First-principles data

formula; symmetry; case; theory; E_surf [J/m^2]
Zr3As2; Pnma; (100) surface, 10.5 Å film; r2SCAN; 1.59